Calculations on N on O's site next to a vacancy of Ga in beta-Ga2O3 (C2/m) (on the Ga site with 4 O neighbours at a mean 1.84 Å and the O site with 3 Ga neighbours at a mean 1.87 Å, net spin 0 μB at charge +2 and 1 μB at charge +1) with HISS (remark: one charge is never the lowest (negative U); the same atoms are lower as another defect; it has rearranged away from the named sites; such values missed their lab check) yield a vertical emission energy if radiative (electron capture at charge +2) of 0.43 eV and a vertical photoionization energy (electron release from charge +1) of 3.99 eV.